Simulation summary

Task: estimate the r2SCAN meta-GGA result for CuPtSbSe3 (P21).
Answer: volume 20.6 Å³/atom